compound & symmetry & functional & result & measured \\
\hline
TlPt2S3 & R-3m & r2SCAN+rVV10 & average volume per atom 21.8 A^3/atom & - \\
SrN2 & I4/mmm & PBEsol with the coupling to phonons & Sommerfeld constant γ 4.34 mJ/(mol K²) & - \\
wurtzstannite Cu2ZnSnS4 & - & r2SCAN+rVV10 & density 4.66 g/cc; decomposition energy (negative if stable) 12 meV/atom; atomization energy per atom 3.78 eV per atom & Cu2ZnSnS4 (kesterite, I-4): density = 4.56 g/cm³ \\
LaAlSn & P3m1 & DFT (r2SCAN) & density 5.79 g/cc; atomization energy per atom 4.28 eV per atom; electronic density of states at the Fermi level N(EF) 0.091 per eV per atom & - \\
LaPbSbTe & P4/mmm & r2SCAN+rVV10 & average volume per atom 34.7 A^3/atom & - \\
Cs2S2 & Immm & r2SCAN+rVV10 & magnetic moment per atom 0.00 μB per atom & - \\
LaIrS3 & Cmcm & DFT (r2SCAN) & magnetic moment per atom 0.00 μB per atom & - \\
La2GeI2 & P-3m1 & r2SCAN+D4 & magnetic moment per atom 0.00 μB per atom & - \\